[DFT-r2SCAN] lanthanum silicide LaSi5 (space group C2/m): reflectivity at 450 nm = 49 %, reflectivity at 550 nm = 49 %, reflectivity at 633 nm = 48 %, reflectivity at 650 nm = 49 %
[r2SCAN+U] sodium yttrium molybdenum oxide Na3Y2MoO6 (space group C2/m): average Na Bader charge = 0.87 e, average Y Bader charge = 2.15 e, average Mo Bader charge = 1.84 e, average O Bader charge = -1.46 e
[DFT-r2SCAN] EuCoSiN (space group P4/nmm): total magnetic moment per atom = 0.00 μ_B/atom
[DFT-r2SCAN] intermetallic CuAu6Al (space group I4/mmm): perceptual lightness L* = 86, CIELAB a* = 6, b* value = 15, CIELAB chroma C* = 16